Calculated properties

Crystal & Symmetry & System & Theory & Remark & Result \\
\hline
SnGe$_4$Si$_9$ & R3m, rhombohedral & neutral H$_\text{i}$ center, simulation box of 42 atoms & DFT-r2SCAN & - & density of states within about 0.4 eV of the Fermi energy 0.086 states/eV per atom \\
RbLi2InCl6 & R-3 & (11-20) surface, 12.7 Å film & HSEsol+SOC & - & theoretical minimum direct band gap 4.714 eV \\
MgGeAs2 & I-42d & - & DFT-HSE06 & - & theoretical widest DOS gap near the Fermi level E$_F$ 1.513 eV; theoretical highest occupied to lowest unoccupied eigenvalue gap 1.513 eV \\
Sr2Ag3AlSn4 & P-4m2 & neutral Ag vacancy (5-fold site), 30-atom cell, from the pure elements & BEEF-vdW & doubtful: it includes the strain energy of another functional's geometry & defect formation energy 0.1 eV \\
Mg2Cu3Zn & P63/mmc & neutral Zn-on-Cu antisite, 36-atom cell & DFT-r2SCAN & - & average outward movement of the atoms coordinating the defect site 0.022 Å; maximum host-atom displacement 0.036 Å \\
TlNiO$_3$ & Pnma, orthorhombic & - & DFT-r2SCAN & - & ΔE$_f$ -0.9 eV per atom \\
WMoTe$_4$ & - & Ta$_\text{W}$ center in a sheet, substituted fraction x = 1/6 & DFT-r2SCAN & doubtful & substitutional energy -0.9 eV \\
K$_2$CuIrH$_6$ & P$\bar{3}$m1, trigonal & - & MACE-MPA-0 (machine-learned potential) & - & ΔE$_f$ -0.3 eV per atom \\
Ta$_8$Pd & I4/mmm, tetragonal & - & DFT-HSE06 & - & V/N 18 Å3/atom \\
LaNbO$_4$ (010) surface & P2/c, monoclinic & 17.0 Å thick layer & DFT-HSE06 & - & IP 7.8 eV \\
SrMg$_4$ (110) surface & I4/m, tetragonal & 5.1 Å thick layer & DFT-PBEsol & - & γ$_{surf}$ 0.7 J m-2 \\
Sc$_2$RuSn & P4/mmm, tetragonal & - & vdW-DF-cx & - & Fermi velocity averaged over the Fermi surface 4.861 10⁵ m/s \\
Te$_4$BiAs$_3$Cl$_4$ & Cm, monoclinic & - & rev-vdW-DF2 & - & harmonic mean of the directional hole effective masses 0.793 mₑ \\
TiWRh$_3$Co$_3$ & P$\bar{4}$m2, tetragonal & neutral W$_\text{Rh}$ center (next to 4 Co, 4 Rh and 4 Ti), simulation box of 32 atoms & DFT-r2SCAN & - & density of states within about 0.4 eV of the Fermi energy 0.767 states/eV per atom \\
PdPt$_3$Te$_3$Se$_5$ & R3, rhombohedral & - & MACE-MPA-0 (machine-learned potential) & - & polycrystalline shear modulus in the Voigt-Reuss-Hill approximation 28.10 GPa; E$_{Hill}$ 75.40 GPa; highest Γ-point phonon frequency of the simulation cell 167.1 1/cm; alloy formation enthalpy from the R$\bar{3}$ parent compounds PdPt$_3$Se$_8$ and PdPt$_3$Te$_8$ -8.759 meV per atom; VRH Poisson's ratio 0.342; polycrystalline longitudinal sound velocity 3.540 km/s \\
MgAgInSeS$_2$ & Cm, monoclinic & - & DFT-r2SCAN & - & bulk modulus 55 GPa \\